formula, space group, case, functional, remark, ionization potential [eV]
Cs2ReFBr5(1 0 0) surface, "I4mm, tetragonal", film thickness 3.7 Å, HISS, not the ground state, 7.03